1. Ga<sub>2</sub>Se<sub>3</sub> monolayer (α-In<sub>2</sub>Se<sub>3</sub> prototype), at ε<sub>biax</sub> = -4%, coherent reversal of polarization with lattice frozen, initial state with lower metal fourfold-coordinated and upper sixfold, s is the path length over all atoms: r2SCAN+rVV10 (remark: not checked against measurements) height of the middle anion above the metals' mean at s = 2.1 Å 0.00 Å